{"formula": "Ru-Ti compound RuTi", "sg": "Pm-3m, #221", "case": "In-on-Ti substitution", "xc": "r²SCAN", "net Bader charge of indium [e]": 0.34, "magnetic moment on the In atom [μB]": 0, "V_rel [Å3]": 4.0, "minimum In-Ru distance [Å]": 2.72, "minimum In-Ti distance [Å]": 3.05}
{"formula": "titanium nitride TiN", "sg": "Fm-3m, #225", "case": "In diffusing interstitially", "xc": "r²SCAN", "Bader atomic charge of indium in the transition-state configuration [e]": 1.14, "In magnetic moment at the saddle point [μB]": 0, "V_rel (saddle point) [Å3]": 30.5, "d_min(In-N) at the TS [Å]": 1.94, "d_min(In-Ti) at the TS [Å]": 2.28}
{"formula": "zinc-blende InP", "sg": "F-43m", "case": "N on P's site next to a vacancy of P, charge +3", "xc": "r²SCAN", "net atomic charge from Bader analysis for one In atom 1.7 Å from the center of the defect [e]": 0.93, "q_Bader(In) averaged over 2 atoms 3.1 Å from the defect center [e]": 0.97, "q_Bader(P) averaged over 3 atoms 3.5 Å from the defect center [e]": -0.81, "q_Bader(In) averaged over 2 atoms 3.8 Å from the defect center [e]": 0.76, "net atomic charge from Bader analysis for one In atom 4.2 Å from the center of the defect [e]": 0.93, "q_Bader(P) averaged over 2 atoms 4.6 Å from the defect center [e]": -0.81}
{"formula": "hydroxyl-terminated monoclinic HfO2 (-111) (terminal OH: 2.3 nm⁻², bridging OH: 2.3 nm⁻², H2O: 2.3 nm⁻²)", "case": "In atom (in C2H6In; bonded to 2 C, and to 2 O of the surface) of the adsorbed product of the step O-H* + InMe3 → O-InMe2* + CH4, θ = 0.76 nm⁻²", "xc": "r²SCAN on r²SCAN+rVV10 geometries", "remark": "the product may have lower forms", "ground-state Bader charge of In [e]": 1.44, "net Bader charge of the core-ionized indium atom, core-hole charge included [e]": 1.84, "number of electrons gained by the adsorbate on core-hole formation from Bader analysis, which overestimates the charge transfer": 0.21}
{"formula": "Ge", "case": "pair made of In on a lattice site and Bi on a lattice site, at the measured lattice, charge 0, atom: In with 3 Ge at 2.53 to 2.54 Å and 1 Bi at 2.81 Å, part of the defect", "xc": "r²SCAN", "ground-state Bader charge of In [e]": 0.37}
{"formula": "0.25 ML O(hcp)/Ru(0001)-(2×2)", "case": "In atom (in C2H6In; bonded to 2 C, and to O of the surface) of the adsorbed product of the step InMe3 → InMe2* + Me*, θ = 0.99 nm⁻²", "xc": "r²SCAN on r²SCAN+rVV10 geometries", "remark": "the product may have lower forms", "ground-state Bader charge of In [e]": 1.32, "net Bader charge of the core-ionized indium atom, core-hole charge included [e]": 1.49, "number of electrons gained by the adsorbate on core-hole formation from Bader analysis, which overestimates the charge transfer": 0.65}
{"formula": "bare InAs (110) substrate", "case": "surface In atom (bonded to 3 As, and to Cl of the adsorbate; 0.3 Å below the adsorbate-free surface's top heavy atom) beside the adsorbed product of the step HfCl4 → HfCl3* + Cl*, θ = 0.64 nm⁻²", "xc": "r²SCAN on r²SCAN+rVV10 geometries", "remark": "the product may have lower forms", "ground-state Bader charge of In [e]": 0.99, "net Bader charge of the core-ionized indium atom, core-hole charge included [e]": 1.13}
{"formula": "hydroxyl-terminated bixbyite In2O3(111) with 3.4 bridging OH groups per square nanometer", "case": "surface In atom (bonded to 5 O; 1.5 Å below the adsorbate-free surface's top heavy atom) beside the adsorbed product of the step O-H* + InMe3 → O-InMe2* + CH4, θ = 0.56 nm⁻²", "xc": "r²SCAN on r²SCAN+rVV10 geometries", "remark": "the product may have lower forms", "ground-state Bader charge of In [e]": 1.88, "net Bader charge of the core-ionized indium atom, core-hole charge included [e]": 2.28}